{"formula": "KNi2Se2", "sg": "No. 139", "case": "neutral Ni(Se) center, calculated in a cell of 25 atoms", "xc": "PBEsol", "average DOS within approximately ±0.4 eV of the Fermi level [states/eV per atom]": 1.041, "spin polarization near the Fermi level [%]": -1.10}
{"formula": "beta-tin Si", "sg": "No. 141", "xc": "PBE", "average DOS within approximately ±0.4 eV of the Fermi level [states/eV per atom]": 0.389}
{"formula": "AlHfN2", "sg": "No. 164", "xc": "PBE", "average DOS within approximately ±0.4 eV of the Fermi level [states/eV per atom]": 0.229}
{"formula": "Al3NiRu", "sg": "No. 107", "case": "neutral V(Al) center (next to 2 Al, 4 Ni and 4 Ru), calculated in a cell of 25 atoms", "xc": "r²SCAN", "average DOS within approximately ±0.4 eV of the Fermi level [states/eV per atom]": 0.351}